Simulation summary

formula  symmetry  system  theory  mean electron mass [m_e]
Ga4P3As  I-42m, No. 121  -  DFT-PBEsol  0.34
Hf2ZrTiO8  R3m, No. 160  under an applied pressure of 2 GPa  DFT-r2SCAN  2.73
ferroelectric NaNO2  -  +0.8% uniaxial strain parallel to [010]  DFT-r2SCAN  2.85
Hf2GeSiO8  I-4, No. 82  -  DFT-PBE  1.22